Simulation summary

triclinic RhHg2F8 [P-1, no. 2]
functional: r²SCAN
electron effective mass at 13° from c*: 11 m_0
electron mass 4° off the a-axis: 15 m_0